r2SCAN+SOC gives BeCuGaSe3 in Cm an E_form of -0.67 eV atom⁻¹.
LDA predicts that the strontium lutetium copper sulfide SrLuCuS3 in Cmcm, No. 63 has an E_form of -1.84 eV atom⁻¹.
optB88-vdW gives La2AgP2O in C2/m, No. 12 (remark: doubtful: it includes the strain energy of another functional's geometry) an E_form of -1.83 eV atom⁻¹.
GGA-PBEsol gives TaW2Mo intermetallic in C2/m, No. 12 an E_form of -0.08 eV atom⁻¹.
HSE gives the tantalum molybdenum silicide TaMoSi in P-62m, No. 189 an E_form of -0.63 eV atom⁻¹.
r²SCAN predicts that the cesium rubidium sodium arsenide Cs2RbNa3As2 in R-3m, No. 166 has an E_form of -0.43 eV atom⁻¹.
LDA gives ZnCdSi2P3As in P1 an E_form of -0.22 eV atom⁻¹.
LDA predicts that Zr2TeSe in Imma has an E_form of -1.11 eV atom⁻¹.
rSCAN predicts that A15 V3Al has an E_form of -0.17 eV atom⁻¹.
MACE-MPA-0 (machine-learned potential) predicts that PtZn2Cu4 intermetallic in I4/mmm, No. 139 has an E_form of -0.12 eV atom⁻¹.
r²SCAN gives the yttrium copper selenide YCuSe2 in Pnma, No. 62 an E_form of -1.43 eV atom⁻¹.
rVV10 predicts that In2Ga2SSe3 in R3m has an E_form of -0.52 eV atom⁻¹.